Compound, Symmetry, System, Theory, Remark, Surface formation energy [J/m²]
orthorhombic Zn3Ni2Y4(170) surface, Cmmm, nonmagnetic calculation, r2SCAN, -, 1.25
monoclinic Y2Se3O10(53-2) surface, C2/c, -, r2SCAN, perhaps lowered by a distortion, 0.42
Zr2Si, I4/mcm, (101) surface, r2SCAN, -, 2.10
rhombohedral GaV8(3-2-12) surface, R-3, -, r2SCAN, -, 2.55
monoclinic Hf5ScN5(201) surface, C2/m, -, r2SCAN, -, 2.11
trigonal Fe7Mn2(01-12) surface, P-3m1, -, r2SCAN, -, 2.03
Ca4AsCl5, C2/m, (001) surface, r2SCAN, -, 0.20
La3CoSi2, Pnma, (201) surface, r2SCAN, -, 0.85
tetragonal Pt4Rh4Nb(301) surface, I4/mmm, -, r2SCAN, -, 2.14
rhombohedral CoFe6(20-25) surface, R-3m, -, r2SCAN, -, 2.78
orthorhombic PdSe2I(100) surface, Pmma, -, r2SCAN+rVV10, -, 0.29
rhombohedral Co8MnTi2Hf(10-11) surface, R3m, -, r2SCAN, -, 2.49
orthorhombic Ni2GeP(230) surface, Pbcm, nonmagnetic calculation, r2SCAN, -, 1.34
MgAs2O6, P-31m, (10-12) surface, r2SCAN, -, 0.92
alacranite (As8S9), -, (100) facet, r2SCAN+rVV10, -, 0.16
monoclinic VMg3O4(121) surface, P2/c, -, r2SCAN+U, -, 1.17
beta-AuTi3(221) surface, Pm-3n, -, PBEsol, -, 2.43
orthorhombic Ni2Y3Si2(102) surface, Pbcm, -, r2SCAN, -, 1.37
elpasolite caesium lithium yttrium chloride(110) surface, Fm-3m, -, r2SCAN+rVV10, -, 0.31
orthorhombic FeMn5(130) surface, Cmmm, -, r2SCAN, -, 2.08
tetragonal Zr3GeO8(001) surface, I-42m, -, r2SCAN, -, 1.34
ZnBe2Te3, Cc, (33-1) surface, r2SCAN+rVV10, -, 0.52
cubic Zn2Ti3N(210) surface, P4132, -, PBEsol, -, 2.27
quaternary Heusler SnNiCoMn(311) surface, -, -, r2SCAN, -, 1.67